SrCaIr2O6 (Amm2), 1 + 1 superlattice
functional: OFR2
remark: doubtful: it includes the strain energy of another functional's geometry
energy of formation: -1.77 eV per atom

intermetallic Cu₆TiIn (P2₁/m), superlattice with 2/2 periodicity
functional: r²SCAN
energy of formation: -0.05 eV per atom